Q: What does r2SCAN+rVV10 give for triclinic Zn₈CdSe₉ in P1 (large pair separation)?
A: The pair interaction energy E_int (negative values indicate attraction) is -0.013 eV.

Q: What does r²SCAN give for orthorhombic WS₂O in Cmme?
A: The GH is 23.81 GPa, the VRH Young's modulus is 58.14 GPa, the ν (Hill average) is 0.221, the longitudinal acoustic velocity (polycrystalline average) is 3.809 km/s, the vt (polycrystal) is 2.280 km/s and the Debye temperature from elastic wave velocities is 260.7 K.

Task: estimate the LDA result for a neutral Te vacancy in a sheet of InTe (36-atom cell, In-rich) (remark: doubtful: it includes the strain energy of another functional's geometry).
Answer: defect formation energy 1.89 eV

Task: estimate the r²SCAN result for a neutral Mg vacancy (next to 4 S) in Mg2Cd2S3Se in Cm (32-atom cell).
Answer: mean outward relaxation of the nearest neighbours around the defect 0.200 Å and maximum change in position of a host atom 0.332 Å

Q: What does AM05 give for a neutral Cd vacancy (V_Cd) (site 3 of 4) in rhombohedral Mg₂Cd₄ZnSe₇ in R3m (42-atom simulation cell) (remark: doubtful: the moment doesn't fit the electron count, so bands are partly filled on this k-mesh)?
A: The computed largest gap near EF is 0.874 eV and the computed gap between the highest occupied and lowest unoccupied levels is 0.000 eV.

Task: estimate the HSE06 result for lacunar spinel Mo₄GaS₈ in F-43m.
Answer: D(E) averaged from about 0.4 eV below to about 0.4 eV above EF 0.319 states/eV per atom, spin polarization ratio near the Fermi energy -68.84 % and maximum site-projected spin moment 0.197 μ_B

Q: What does r2SCAN+rVV10 give for a two-dimensional (2D) nanosheet of monoclinic MnPtSe₄ in C2/m (1-layer) (remark: not the ground state)?
A: The ionisation energy is 5.55 eV.

Task: estimate the SevenNet-l3i5 (machine-learned potential) result for orthorhombic Ba₃Sr₂Pt(010) surface in Immm (12.3-Å-thick slab).
Answer: surface energy γ 0.10 J m-2

Task: estimate the GGA-PBEsol result for orthorhombic Sr₂PdAuIn₄(010) surface in Amm2 (4.6-Å-thick slab).
Answer: D(E) averaged from about 0.2 eV below to about 0.2 eV above EF 0.764 states/eV per atom

Task: estimate the HSE06 result for orthorhombic HfTi₂GeO₈(010) surface in Immm (9.7-Å-thick slab).
Answer: electron affinity χ 5.25 eV

Q: What does GGA-PBEsol give for rhombohedral SnGe₈C(11-20) surface in R3m (3.9-Å-thick slab)?
A: The D(E) averaged from about 0.2 eV below to about 0.2 eV above EF is 0.338 states/eV per atom.

Q: What does MGGAC give for Ba2AuAs in Fm-3m?
A: The computed bandgap energy is 0.96 eV.